Calculations on In substituting for Si at an undissociated screw dislocation in Si [No. 227] (Burgers vector 1/2⟨110⟩, line along ⟨110⟩, core structure: glide set, reconstructed with a double period, one defect per 15.4 Å of line) with r2SCAN (remark: this method missed its lab check) yield a segregation energy to the dislocation for charge state -1, sign chosen so that positive means attraction of 0.54 eV and a segregation energy to the dislocation for charge state 0, sign chosen so that positive means attraction of 0.72 eV.